Computed values

| formula | symmetry | functional | electronic density of states at the Fermi level N(EF) [per eV per atom] |
|---|---|---|---|
| Cs2Rb3IrO6 | C2/m | DFT (r2SCAN) | 0.54 |
| Th2Zn | I4/mcm | DFT (r2SCAN) | 0.91 |
| AgCuSe | C2/m | DFT (r2SCAN) | 0.048 |
| Ca5Ag3 | P63/mcm | DFT (r2SCAN) | 0.61 |
| Ti4ZnGaN2 | P-6m2 | DFT (r2SCAN) | 0.42 |
| SrGe | Pnma | DFT (r2SCAN) | 0.23 |
| V8Mo3 | C2/m | DFT (r2SCAN) | 1.16 |
| Hf4GaAlC2 | P-6m2 | DFT (r2SCAN) | 0.27 |
| Nb2Cr3Ir | P63/mmc | DFT (r2SCAN) | 0.82 |
| Sr3BiS4 | I4/mmm | r2SCAN+rVV10 | 0.12 |
| As2Te | P-3m1 | r2SCAN+rVV10 | 0.055 |
| Fe3Co | P-1 | DFT (r2SCAN) | 0.32 |
| Rb10Au4Se | R-3m | DFT (r2SCAN) | 0.60 |
| RuPtAl2 | P4/mmm | DFT (r2SCAN) | 0.14 |
| La2Ir3Ga5 | Ibam | DFT (r2SCAN) | 0.45 |
| Mg3Ag2Ga3 | Cmcm | DFT (r2SCAN) | 0.33 |
| Nb8In | I4/mmm | DFT (r2SCAN) | 0.98 |
| LaMg5Ge2 | Immm | DFT (r2SCAN) | 0.33 |
| La6FeBi2 | P-62m | r2SCAN+rVV10 | 1.29 |
| La8Ru3Rh | Cm | DFT (r2SCAN) | 0.74 |
| Heusler MgPd2Sb | - | DFT (r2SCAN) | 0.30 |
| Ti4ZnGa11 | P4mm | DFT (r2SCAN) | 0.27 |
| Rb6ScS4 | P63mc | r2SCAN+rVV10 | 0.12 |
| YPd2 | P6/mmm | DFT (r2SCAN) | 0.48 |